Computed values

[r²SCAN ΔSCF on r²SCAN+rVV10 geometries] hydroxylated α-Al2O3(0001), with 15.3 bridging OH per nm², surface O atom (bonded to H and Al, and to Al of the adsorbate; accepting an H bond from O, donating an H bond to O; 0.4 Å above the adsorbate-free surface's top heavy atom) beside intact adsorbed AlMe, coverage 0.73 per nm² (remark: its lab check passed, but had no case like this; at best metastable, as a reacted form is lower; a bond of the surface opens): O 1s binding energy (referenced to the vacuum level of the adsorbate-free surface, calibrated to one measured line) = 535.36 eV, O 1s CLS relative to the substrate component = 1.12 eV, initial-state term of ΔEB(O 1s) relative to the substrate line = 0.74 eV, final-state contribution to the O 1s core-level shift relative to the substrate peak = 0.38 eV